DFT results

Q: What does ωB97X-D3(BJ) give for the reactant complex of the gas-phase protolysis Ru(NH2)Cl3 + NH3 → Ru(NH2)2Cl2 + HCl (singlet)?
A: The d(Ru–Cl) for the bond broken by the reaction is 2.21 Å, the MBO of the Ru–Cl bond that breaks in the reaction is 0.95, the d(H–N) for the bond broken by the reaction is 1.02 Å, the MBO of the H–N bond that breaks in the reaction is 0.96, the separation of the ruthenium and nitrogen atoms between which the reaction forms a bond is 2.15 Å and the ruthenium-nitrogen bond order from Mayer analysis for the bond that the reaction forms is 0.47.

Task: estimate the ωB97M-V/SMD//B3LYP-D4 with no outer waters result for the dication [Sn(NH2OH)2(H2O)2]²⁺ in water (distorted seesaw, singlet, ligand bound by 2 O on N, protonated at amine N ×2; ligand, in any protonation state: hydroxylamine).
Answer: intrinsic atomic orbital (IAO) charge of the Sn atom 1.18 e, mean intrinsic atomic orbital (IAO) charge per NH2OH ligand 0.26 e, mean IAO fragment charge per aquo ligand 0.15 e and most positive IAO partial charge among the hydrogen atoms 0.435 e